Calculations on C12H12CrO6 (space group R3, #146) (at 1 GPa) with HSE06+D3(BJ) yield a computed bandgap of 4.45 eV.
Calculations on yttrium aluminum nitride (YAlN2) (space group C2/m, #12) with DFT-PBEsol yield a computed bandgap of 0.78 eV.
Calculations on lead magnesium zinc sulfide (Pb2MgZnS4) (space group Pmmm, #47) with DFT-HSE06 yield a computed bandgap of 0.00 eV.
Calculations on intermetallic FeRh3Ni3 (space group I4mm, #107) with DFT-PBEsol yield a computed bandgap of 0.00 eV.
With DFT-PBEsol, we obtain for CsCuF6 (space group R-3) (remark: doubtful: two programs disagree under PBEsol) a computed bandgap of 0.84 eV.
Calculations on 3R-MoS2 (space group R3m) with r2SCAN+D3(BJ) yield a computed bandgap of 1.01 eV.
With DFT-HSE06, we obtain for yttrium hafnium niobium oxide (YHf2NbO8) (space group I-4m2, #119) a computed bandgap of 4.25 eV.
With DD-r2SCANH, we obtain for Si4H8N2S2 (space group C2/c, #15) (-3% biaxial strain in the (100) plane) a computed bandgap of 5.75 eV.
Calculations on Zn4P6N12S (space group I-43m) (-3% uniaxial strain along [111]) with DFT-HSE06 yield a computed bandgap of 5.87 eV.
Calculations on C2H8FN4O4P (space group Cc, #9) (-1.5% uniaxial strain along [001]) with HSE06+D3 yield a computed bandgap of 6.68 eV.
Calculations on WMoRuIr5 (space group Pmm2) with HSEsol yield a computed bandgap of 0.00 eV.
With DFT (LDA), we obtain for Na2AgAsS4 (space group I-4, #82) a computed bandgap of 0.96 eV.
Calculations on Cu3SbTe4 (space group Pmm2, #25) (Aem2 order) with DFT-HSE06 yield a computed bandgap of 0.00 eV.
With r2SCAN+D3(BJ), we obtain for SiSSe (space group P2) (on the lattice of GeSSe) a computed bandgap of 0.96 eV.
Calculations on Ti3VO8 (space group Immm) (-1.5% biaxial strain in the (100) plane) with DFT-PBEsol yield a computed bandgap of 0.00 eV.
With DFT-HSE06, we obtain for copper vanadium oxide (CuV2O6) (space group P-1, #2) (-0.8% biaxial strain in the (001) plane) a computed bandgap of 3.50 eV.
With DFT-HSE06, we obtain for PbSiC2 (space group R3m, #160) a computed bandgap of 0.00 eV.
Calculations on C4H12F4O2Se2Sn2 (space group P-1, #2) (at 8 GPa) with PBEsol+D3(BJ) yield a computed bandgap of 3.28 eV.
Calculations on PoSe2 (space group R-3m) (+2% uniaxial strain along [1-100]) with DFT-HSE06 yield a computed bandgap of 0.75 eV.
With DFT-r2SCAN, we obtain for magnesium lanthanum iridium germanide (MgLaIrGe2) (space group I-4m2, #119) (+1.2% uniaxial strain along [001]) a computed bandgap of 0.00 eV.
With HSE12s, we obtain for intermetallic Ca2Au2GaSn3 (space group Cm, #8) (at 0.5 GPa) a computed bandgap of 0.00 eV.
With DFT-HSE06, we obtain for Nb2Co2SiGe (space group P-4m2, #115) (+2.4% uniaxial strain along [001], other dimensions held) a computed bandgap of 1.61 eV.
Calculations on Pb7S5Se2 (space group C2/m, #12) with DFT-r2SCAN yield a computed bandgap of 0.67 eV.
With DD-RSH-CAM, we obtain for CB4Cl6O (space group R3m, #160) (+1.5% shear strain between [0001] and [11-20]) a computed bandgap of 7.73 eV.
With r2SCAN+D3(BJ), we obtain for SnGe2SSe5 (space group Cm, #8) a computed bandgap of 0.46 eV.
With DFT-r2SCAN, we obtain for intermetallic NiAgCu6 (space group Pmm2, #25) (+2% biaxial strain in the (010) plane, other dimensions held) a computed bandgap of 0.00 eV.
With DFT-PBEsol, we obtain for intermetallic Cs4CdZnPb2 (space group C2/m, #12) a computed bandgap of 0.36 eV.
With r2SCANh, we obtain for ordered AlAs0.875Sb0.125 (space group R3, #146) a computed bandgap of 0.93 eV.
Calculations on rubidium mercury lead sulfide (Rb2Hg3Pb2S8) (space group P-1, #2) with DFT-HSE06 yield a computed bandgap of 1.95 eV.
With HSE06+D3, we obtain for C8H8OSe2 (space group P-1, #2) (at 1 GPa) a computed bandgap of 2.48 eV.
Calculations on TaNiB (space group Cmcm) (at 8 GPa) with DFT-HSE06 yield a computed bandgap of 0.00 eV.
Calculations on intermetallic FeRh4AuGa2 (space group P4/mmm, #123) with DFT-HSE06 yield a computed bandgap of 0.00 eV.